DFT results

Ga on Hf's site near the interface of amorphous HfO2 on amorphous InGaZn4O7, 1.0 Å into the amorphous HfO2 from interface 1, at a site bonded to 7 O by TASK (remark: one site in one model; one charge is only metastable; the glass itself may hold the carrier; the same calculation in HSE06 missed its lab check) => (0/-1) charge transition level above the a-InGaZn4O7 VBM -0.19 eV